Computed values

When In2Te5(I) is calculated with GW (G₀W₀@r²SCAN), the theoretical Eg^dir is 1.67 eV, the quasiparticle renormalization factor Z at the VBM is 0.74, the Z(CBM) is 0.78, the theoretical electronic band gap Eg with SOC included is 1.26 eV and the theoretical lowest direct energy gap with spin–orbit effects is 1.47 eV.
We ran HSE06 on Rb2Ni(SeO4)2·6H2O [P21/c] and found that its theoretical Eg^dir is 5.68 eV.
We ran r²SCAN+rVV10 on Tl2Sr(TeO3)2 [C2/m, monoclinic] and found that its theoretical Eg^dir is 2.34 eV and its theoretical electronic band gap Eg with SOC included is 1.79 eV.
We ran HSE06 on KCo2F6 [C2/m, monoclinic] and found that its theoretical Eg^dir is 0.55 eV.
We ran HSE06 on Ba3LaAl2O8 [P2/c] and found that its theoretical Eg^dir is 2.55 eV.
We ran HSE06 on Cs2GdHoSe4 [P-3m1, trigonal] (remark: 4f levels left out) and found that its theoretical Eg^dir is 2.65 eV.
When Ti2Pd2InBi [I-42d, tetragonal] is calculated with HSE06, the theoretical Eg^dir is 0.65 eV, the theoretical electronic band gap Eg with SOC included is 0.62 eV and the theoretical lowest direct energy gap with spin–orbit effects is 0.62 eV.
When Li3SrCuN2 [I41md, tetragonal] is calculated with HSE06, the theoretical Eg^dir is 1.53 eV and the theoretical electronic band gap Eg with SOC included is 1.33 eV.
When NbOICl2 [C2, monoclinic] is calculated with HSE06, the theoretical Eg^dir is 2.05 eV, the theoretical electronic band gap Eg with SOC included is 1.92 eV and the theoretical lowest direct energy gap with spin–orbit effects is 1.92 eV.
We ran r2SCAN on Cm3NbO7 [Cmcm, orthorhombic] and found that its theoretical Eg^dir is 2.38 eV.
When (H3O)SO3Cl [Pnma, orthorhombic] is calculated with HSE06, the theoretical Eg^dir is 6.40 eV and the theoretical electronic band gap Eg with SOC included is 6.39 eV.
When KZnPuTe3 [Cmcm, orthorhombic] is calculated with HSE06, the theoretical Eg^dir is 1.78 eV.
When K4SiO4 [P21/c] is calculated with HSE06, the theoretical Eg^dir is 4.70 eV and the theoretical electronic band gap Eg with SOC included is 4.65 eV.
When ZnGeTeO6 [P-31c] is calculated with r2SCAN, the theoretical Eg^dir is 2.91 eV and the theoretical electronic band gap Eg with SOC included is 2.72 eV.
When Na2ScInO4 [P2/m] is calculated with HSE06, the theoretical Eg^dir is 4.64 eV and the theoretical electronic band gap Eg with SOC included is 4.50 eV.
When Ag2HgGeTe2Se2 [Fmm2] is calculated with HSE06, the theoretical Eg^dir is 0.26 eV, the theoretical electronic band gap Eg with SOC included is 0.16 eV and the theoretical lowest direct energy gap with spin–orbit effects is 0.16 eV.